First-principles data

Within DFT-r2SCAN, an O atom (bonded to 2 Ga and 2 Zn; 3.97 Å from the defect) at an O vacancy holding two H (charge 0; as two H on metals; the missing O was bonded to 1 In, 1 Ga and 1 Zn; nearest metals Zn at 1.8 Å, Ga at 2.1 Å, In at 2.6 Å, Ga at 3.1 Å and Ga at 3.2 Å) in amorphous In-Ga-Zn-O (In:Ga:Zn = 1:2:1) (remark: not checked against measurements; a learned potential made the glass; with the core hole its sign may differ) is found to have an O 1s binding energy shift without final-state effects, relative to the O average in the defect-free film of 0.64 eV and an O 1s binding energy shift without final-state effects, relative to the same atom in the absence of the defect of -0.12 eV.

Within DFT-r2SCAN, an O atom (neighbours Ga at 1.86 Å (which has 4 O), In at 2.10 Å (5 O), In at 2.14 Å (6 O)) in amorphous indium-gallium oxide (2:1 In:Ga) (quenched, defect-free, sample ID 8) (remark: not checked against measurements; a learned potential made the glass) is found to have an O 1s binding energy shift without final-state effects, relative to the O average in the defect-free film of -0.16 eV.